We ran rev-vdW-DF2 on O in-diffusion at the N-terminated ε-TaN(10$\bar{1}$1) surface (initial state: most stable surface site, final state: most stable subsurface site down to 2.15 Å, moving atom: the most weakly adsorbed of 8 O per cell (9.5 nm⁻²), others remain adsorbed) (remark: not checked against measurements; the layer reconstructs the surface, and other reconstructions may be lower; metastable, as a structure with a displaced host atom lies lower; the highest saddle may be that of a move along the surface; the saddle leads to a state with a displaced host atom) and found that its overall barrier (without zero-point energy) is 2.18 eV, its zero-point correction to the barrier is -0.02 eV and its rate prefactor (300 °C) is 1e+13 s⁻¹.
When the reaction H2* → 2 H* on Ru(0001) precovered with 0.6 cymene per nm² (1.59 nm² cell, cymene: p-cymene) is calculated with harmonic transition-state theory on RPBE//rev-vdW-DF2 (remark: any barrier to entering the layer is left out), the log10 of the reaction probability per collision from the gas (300 °C, if the layer doesn't block it) is -0.1.
We ran PBEsol ΔSCF on HSE06 geometries on a Si atom (bonded to 2 O at 1.65 to 1.69 Å, 1 N at 1.76 Å and 1 C at 1.90 Å; 1.9 Å from the defect's centre; 2.1 Å into the amorphous SiO2 from the interface at the Si face (0001) of 4H-SiC) at an O vacancy (charge +1; spin moment 1 μB; 2.0 Å into the amorphous SiO2 from the interface at the Si face (0001) of 4H-SiC) in a stack of nitrided SiO$_{2}$ film on the polar 4H-SiC surfaces (remark: atoms' shifts narrowly missed their lab check; one small model of the interface; atoms move off their sites; the carrier is trapped on other atoms nearby; the frozen core made Si's shifts 12% too large in test molecules; includes this model's interface dipole) and found that its initial-state part of the Si 2p shift (relative to the mean line inside the 4H-SiC without the defect) is 1.00 eV and its final-state (screening) part of the Si 2p shift (relative to the mean line inside the 4H-SiC without the defect) is 0.62 eV.
When (Nd, Al) co-substituted perovskite BaTiO$_{3}$ (4 Nd on Ba sites and 4 Al on Ti sites per 8 formula units) (stress-free SQS, single configuration, sp. gr. Cc, pseudocubic c ≥ b ≥ a) is calculated with PBEsol on r2SCAN+rVV10 geometries (remark: not checked against measurements), the mean Born effective charge of Ba along a is 2.87 e, the mean Born effective charge of Ba along b is 2.87 e, the mean Born effective charge of Ba along c is 2.92 e, the mean Born effective charge of Nd along a is 4.26 e, the mean Born effective charge of Nd along b is 4.26 e and the mean Born effective charge of Nd along c is 4.18 e.